Simulation summary

When trichloro(propyl)silane adsorbed on a-HfO$_{2}$ with a surface OH coverage of 6.7 per nm² (1.19 nm² slab cell, gas phase at 10 Pa) is calculated with transition-state theory on optB88-vdW//r2SCAN+rVV10 (remark: not checked against measurements; includes a rearrangement of the surface; one patch of a glass that a learned potential made), the log10 of the equilibrium fractional coverage by the intact molecule at 250 °C, ignoring reactions is -6.8.